| crystal | space group | case | functional | remark | result |
|---|---|---|---|---|---|
| Zr8In4Al3Ga | I4/mmm | - | LAK | doubtful: it includes the strain energy of another functional's geometry | formation energy -0.4 eV per atom |
| CuCdGe2As4 | I-4 | ε_biax = +2.4% in the (001) plane, all other strains zero | r2SCAN meta-GGA | - | mean distance to the nearest neighbour 2.467 Å; shortest distance from Ge to its first shell of neighbours 2.481 Å; longest distance from Ge to its first shell of neighbours 2.500 Å |